Computed values

Task: estimate the r2SCAN result for ordered SrZr₀.₅Hf₀.₅O₃ [Fm3̄m, no. 225] (remark: doubtful).
Answer: mean NN distance 2.228 Å and average distance from the Hf site to its 6 nearest neighbors 2.053 Å

Q: What does PBEsol give for a sheet of Sb₂Se₃?
A: The mean NN distance is 2.692 Å, the separation of the outermost nuclei along the surface normal is 6.029 Å, the lattice parameter a is 3.971 Å, the cell length b is 9.941 Å and the average distance from the Se site to the atoms in its nearest-neighbour shell is 2.859 Å.

Task: estimate the PBE result for alpha-quartz BeF2 [P3121] (+0.75% shear strain between [11-20] and [0001]).
Answer: mean NN distance 1.564 Å, shortest bond length from F to its first coordination sphere 1.563 Å and longest F bond length in the first coordination shell 1.567 Å

Task: estimate the PBE result for a sheet of VSnSe₄ (both in-plane lattice constants changed by -0.75%).
Answer: mean NN distance 2.556 Å, separation of the outermost nuclei along the surface normal 3.159 Å, shortest bond length from Se to its first coordination sphere 2.509 Å and longest Se bond length in the first coordination shell 2.739 Å

Task: estimate the r2SCAN result for a sheet of BiScSTe₂ (both in-plane lattice constants changed by +1%).
Answer: mean NN distance 2.909 Å, separation of the outermost nuclei along the surface normal 6.743 Å, shortest bond length from S to its first coordination sphere 2.840 Å and longest S bond length in the first coordination shell 3.047 Å

Q: What does PBE give for cubic perovskite BaTiO₃ (+3% biaxial strain parallel to (110), zero out-of-plane strain)?
A: The mean NN distance is 2.205 Å, the shortest bond length from O to its first coordination sphere is 2.039 Å and the longest O bond length in the first coordination shell is 2.069 Å.

Q: What does PBEsol give for a sheet of LiSbBr₄?
A: The mean NN distance is 2.756 Å, the separation of the outermost nuclei along the surface normal is 3.308 Å, the lattice parameter a is 3.975 Å, the cell length b is 6.855 Å and the average distance from the Li site to its 6 nearest neighbors is 2.750 Å.

Q: What does PBEsol give for CuGaSe₂ [P6₃/mmc, no. 194] (+3% biaxial strain parallel to (0001), zero out-of-plane strain)?
A: The mean NN distance is 2.354 Å, the shortest bond length from Ga to its first coordination sphere is 2.631 Å and the longest Ga bond length in the first coordination shell is 2.631 Å.

Task: estimate the PBEsol result for a sheet of NbSe2 (on the lattice of NbS2).
Answer: mean NN distance 2.564 Å, separation of the outermost nuclei along the surface normal 3.430 Å and average distance from the Se site to its 3 nearest neighbors 2.564 Å

Task: estimate the PBEsol result for MgO (uniaxially strained by +3% along [111], zero transverse strain).
Answer: mean NN distance 2.126 Å, shortest bond length from Mg to its first coordination sphere 2.126 Å and longest Mg bond length in the first coordination shell 2.126 Å

Q: What does r2SCAN give for TiTaAl₆ [Cmmm, no. 65] (+3% biaxial strain parallel to (010), zero out-of-plane strain)?
A: The mean NN distance is 2.784 Å, the shortest bond length from Ti to its first coordination sphere is 2.784 Å and the longest Ti bond length in the first coordination shell is 2.906 Å.

Q: What does PBEsol give for a sheet of PtSe₂ (both in-plane lattice constants changed by -0.75%)?
A: The mean NN distance is 2.492 Å, the separation of the outermost nuclei along the surface normal is 2.626 Å, the shortest bond length from Pt to its first coordination sphere is 2.492 Å and the longest Pt bond length in the first coordination shell is 2.492 Å.